Task: estimate the LDA result for the (001) surface of Cs2IrOCl5 [Cmcm] (8.6 Å film).
Answer: EA 5.19 eV

Q: What does r²SCAN+D3(BJ) give for Sb2SnTe3Se2 [No. 1]?
A: The atomic volume is 35.9 Å^3/atom.

Q: What does r2SCAN give for tin substituting for indium in ordered In0.25Al0.75As [No. 156] (1/4 substitution)?
A: The lattice parameter a is 4.074 Å, the unit-cell parameter c is 13.54 Å, the avg. dopant–NN distance (4 neighbors) is 2.660 Å and the lattice volume change on a per-atom basis is 0.564 %.

Task: estimate the r2SCAN result for Tl substituting for In in AgInSe2 [R-3m] (1 in 7).
Answer: lattice parameter a 3.985 Å, avg. dopant–NN distance (6 neighbors) 2.906 Å and lattice volume change on a per-atom basis 0.419 %

Task: estimate the optB88-vdW result for a neutral tin vacancy defect (next to 4 Au and 2 Cu) in Au4CuInSn6 [No. 1] (24-atom supercell).
Answer: mean density of states in a window of roughly ±0.4 eV centred on E_F 0.422 states/eV per atom

Q: What does PBEsol give for V4Au2CN [No. 164]?
A: The bulk modulus is 220 GPa.

Q: What does HSE06 give for the (110) surface of ZrIrPdAl [F-43m] (9.0 Å film)?
A: The calculated bandgap is 0.00 eV.

Task: estimate the PBEsol result for indium substituting for gold (site 2 of 3) in La2Au4AgGa3 [No. 21] (1/12 substitution).
Answer: mean density of states in a window of roughly ±0.4 eV centred on E_F 0.559 states/eV per atom

Q: What does HISS give for a (100)-oriented BaTeSe surface [No. 44] (t_film = 8.7 Å) (remark: doubtful: it includes the strain energy of another functional's geometry)?
A: The surface energy is 0.45 J/m².

Task: estimate the HSE06 result for the (010) surface of Sn6AsTe3S2 [C2/m] (6.4 Å film) (remark: doubtful: it includes the strain energy of another functional's geometry).
Answer: surface energy 0.31 J/m²

Q: What does LDA give for bismuth substituting for selenium in ordered GeS0.5Se0.5 [No. 156] (1/9 substitution) (remark: doubtful: it includes the strain energy of another functional's geometry)?
A: The ΔE_sub is 1.21 eV.

Q: What does r2SCAN give for vanadium substituting for titanium (next to 8 Rh and 4 Ti) in Ti3IrRh2 [No. 123] (1/12 substitution)?
A: The mean density of states in a window of roughly ±0.4 eV centred on E_F is 0.894 states/eV per atom, the spin polarisation of the electronic states near the Fermi level is 5.47 % and the maximum site-projected spin moment is 1.947 μB.